Simulation summary

Compound & Symmetry & Case & Functional & Remark & Highest phonon wavenumber at q = 0 (without LO–TO splitting) [cm⁻¹] & expt. \\
\hline
Cu$_{2}$CdTiSTe$_{3}$ & Cm, no. 8 & - & SevenNet-0 (machine-learned potential) & without LO-TO splitting & 341 & - \\
beta-PtO$_{2}$ & Pnnm, no. 58 & - & SG4 & without LO-TO splitting & 708 & PtO2 (α, P-3m1): highest zone-centre phonon 560 cm⁻¹ (Eg, highest of Raman-active modes only, Raman scattering) \\
Ti$_{2}$Sn$_{3}$S$_{4}$Se$_{6}$ & P3m1, no. 156 & keeping the Hf$_{2}$Sn$_{3}$S$_{4}$Se$_{6}$ lattice & PET-OMat-S+D3(BJ) (machine-learned potential) & without LO-TO splitting & 325 & - \\
Zn$_{3}$WN$_{4}$ & I$\bar{4}$2m, no. 121 & - & PET-OMat-S (machine-learned potential) & without LO-TO splitting & 852 & - \\
C$_{3}$IN & P2$_{1}$/m, no. 11 & at a pressure of 3 GPa & rVV10 & without LO-TO splitting & 2239 & - \\
B$_{5}$N$_{2}$P$_{2}$As & I$\bar{4}$m2, no. 119 & at a pressure of 5 GPa & PBEsol & without LO-TO splitting & 935 & - \\
CrB$_{4}$ & Immm, no. 71 & (001) in-plane biaxial strain of -0.8% & HSE06 & without LO-TO splitting & 1010 & - \\
Ba$_{2}$Zr$_{2}$AsP & Imma, no. 74 & - & PET-OMAD-S (machine-learned potential) & without LO-TO splitting & 273 & - \\
1T-PtSe$_{2}$ & - & +1% axial strain in the [11$\bar{2}$0] direction & r2SCAN+D3(BJ) & without LO-TO splitting & 227 & - \\
NbCuAg & P6$_{3}$/mmc, no. 194 & - & MACE-MPA-0 (machine-learned potential) & without LO-TO splitting & 212 & - \\
KHBr$_{2}$ & C2/c, no. 15 & - & r2SCAN+D3(BJ)-ATM & without LO-TO splitting & 985 & - \\
Y$_{2}$Sc$_{2}$AlN$_{5}$ & R3m, no. 160 & - & r2SCAN & without LO-TO splitting & 666 & - \\